r2SCAN on r2SCAN+rVV10 geometries predicts that an N atom (in C2H10HfN3; bonded to 2 H and Hf; one of 2 alike) of the adsorbed product of the step N-Hf(NH2)(NMe2)2* + NH3 → N-Hf(NH2)2(NMe2)* + HNMe2 (earlier: Hf(NMe2)4 binds at N-H and loses NMe2 as HNMe2, then NH3 replaces the grafted group's NMe2 with NH2, releasing HNMe2) on β-Si3N4(0001) slab terminated by 6.0 NH2 and 6.0 NH per square nanometer of surface (coverage 0.67 × 10¹⁴ cm⁻²) (remark: the product may have lower forms) has a Bader effective charge of nitrogen in the ground state of -1.40 e, a N Bader charge (core-hole state, incl. hole charge) of -1.27 e, a gain in QTAIM electron population of the adsorbate due to the core hole (exaggerates the charge transfer) of 0.16 and a range (max − min) of N 1s shifts over like atoms in the initial-state approximation of 0.20 eV. r²SCAN predicts that the vacancy-arsenic pair (V_N–As_N) in wurtzite gallium mononitride (charge -1, atom: N with 4 Ga at 1.89 to 2.00 Å, 3.4 Å from the defect) has a ground-state partial charge on nitrogen from Bader analysis of -1.62 e and a Bader charge difference Δq of N (defective minus pristine crystal) of -0.01 e.